DFT results

1. bare Cu(111), (cyclopentadienyl)tris(dimethylamido)hafnium adsorbed on a full inhibitor layer of ethanol (bound by EtOH → C2H5O* + ½ H2; 4.7 per nm²), less one molecule per cell,, 1.48 nm² cell: r2SCAN+rVV10 (remark: not checked against measurements; the inhibitors move aside, over an unknown barrier) energy of molecular adsorption, with negative values meaning bound -0.88 eV
2. the gas-phase dissociation CClBrI2⁺ (rearranged) → CClI2 + Br⁺: ωB97M-V//ωB97X-D3(BJ) (remark: not checked against measurements) E_diss at 0 K 4.68 eV
3. two-atom system of uncharged Xe and Pb in free space, lowest electronic state found, spin-unrestricted: scalar-relativistic ωB97M-V (remark: unlike r2SCAN's) Nα − Nβ at R = 0.6 Å 2, Nα − Nβ at R = 0.7 Å 2, Nα − Nβ at R = 0.9 Å 0.00
4. monoclinic ZrO2, space group P21/c, doped with beryllium (6.25% of cation sites) and containing 3.12% compensating oxygen vacancies, stress-free, one quasi-random Zr30Be2O62 cell: r2SCAN+rVV10 mean Z* of Be 1.99 e, mean Z* of Zr 5.22 e, mean Z* of O -2.59 e
5. ethanol on the clean Rh(111) surface, coverage 1.01 per nm², intact: rev-vdW-DF2 (remark: the same calculation in r2SCAN+rVV10 missed its lab check) Ead (negative values indicate attraction to the surface) -0.75 eV
6. a free-standing (0001) film of 6 cation layers cut from wurtzite (P63mc) GaN, 2×2 cell, with 3 × (NH2⁻ added on the positive face and H⁺ added on the negative face) per 35 Å² cell: one-shot HSE06 on r2SCAN+rVV10 orbitals and geometries (remark: not checked against measurements; sensitive to the arrangement of H; the k-mesh can miss a band edge) Eea relative to the bulk conduction-band edge (positively polarised face) 3.08 eV, electron affinity χ of the negatively poled surface, referenced to the bulk conduction band minimum 1.66 eV
7. hydroxylated α-cristobalite SiO2(101) with 4.9 single silanols per nm², reaction O-Mo(NMe2)3* + H2O → O-Mo(NMe2)2(OH)* + HNMe2 (co-reactant's ligand exchange; following O-H* + Mo(NMe2)4 → O-Mo(NMe2)3* + HNMe2; the grafted Mo is bonded to one O of the surface), 1.63 nm² cell: transition-state theory on ωB97M-V//r2SCAN+rVV10 (remark: r2SCAN+rVV10 missed its lab check on barriers; a lower path may exist; the products lie above the transition state) log10 k_ads→TS (k in s⁻¹) at 400 °C 10.3
8. monoclinic HfO2, space group P21/c, doped with lutetium (6.25% of cation sites) and containing 1.56% compensating oxygen vacancies, clamped to the polar phase's (001) plane at 0% biaxial strain, in its own lowest orientation, one quasi-random Hf30Lu2O63 cell: r2SCAN+rVV10 mean Z* of Lu 3.79 e, mean Z* of Hf 5.11 e, mean Z* of O -2.55 e
9. gaseous Ir(OAc)⁻, doublet, rearranged, anion of: (acetato)iridium: ωB97X-D3(BJ) (remark: a ground state's spin is unsure) q_Hirshfeld(Ir) -0.42 e, Hirshfeld spin on Ir 1.00
10. CuAl2 [I4/mcm], Cl migration by the interstitial mechanism, in the fastest direction, along [001], under 1 bar of Cl2, as if the solution stayed dilute and no compound formed: RPBE + harmonic transition-state theory on rescaled r2SCAN geometries and vibrations (remark: not checked against measurements) log₁₀[Φ/(atoms m⁻¹ s⁻¹)] at 100 °C -11.9, log₁₀[Φ/(atoms m⁻¹ s⁻¹)] at 400 °C 1.3, log₁₀[Φ/(atoms m⁻¹ s⁻¹)] at 800 °C 7.4
11. shorted metal-ferroelectric-metal structure of Pca2_1 ZrO2(001) with Rh(111) as top and bottom electrodes, 8 cation planes thick, fcc Rh strained to fit the film, abrupt single-domain model, polarization counted from cubic fluorite: PBEsol with a finer k-mesh on r2SCAN+rVV10 geometries (remark: the same calculation in HSE06 missed its lab check) φBn at the interface where P points from the electrode into the film 1.76 eV, electron Schottky barrier height with polarization pointing toward the interface 2.10 eV, depth of the valence-band maximum below the electrode Fermi level (P away from the interface) 2.09 eV, EF − EV at the interface that the polarisation points towards 1.74 eV
12. C [Fd-3m], Fe on C's site, net spin 1 μB at charge +1 and 0 μB at charge 0: r2SCAN (remark: one charge would lose its carrier to a band; such barriers missed their lab check, and real ones can be far lower) classical hole capture barrier at charge 0 from the configuration coordinate diagram 0.05 eV, Marcus-theory energy barrier to hole capture, initial charge 0 0.05 eV